Task: estimate the LAK on r2SCAN geometries result for an O atom (bonded to 1 Ga and 2 Zn; 2.84 Å from the defect) at an O vacancy holding two H (charge +2; as one H on metal and a hydroxyl; the missing O was bonded to 3 In and 1 Ga; nearest metals In at 2.1 Å, In at 2.2 Å, Ga at 2.3 Å, In at 2.4 Å and Ga at 3.4 Å) in amorphous InGaZnO4 (remark: such values missed their lab check; a learned potential made the glass).
Answer: ¹⁷O quadrupole coupling constant (C_Q) 4.75 MHz